First-principles data

gaseous AlF (name: aluminium monofluoride) was studied in ωB97M-V//ωB97X-D3(BJ), where its change in the cation's energy on relaxing from the neutral's geometry equals -0.06 eV.